Within DFT-PBEsol, a neutral arsenic vacancy (V_As) (site 4 of 8) in In3Ga3Al2As8 [R3m] (64 atoms per supercell) (remark: doubtful) is found to have a total spin magnetic moment of the cell of 0.332 μB and a maximum atom-resolved spin moment of 0.042 μB.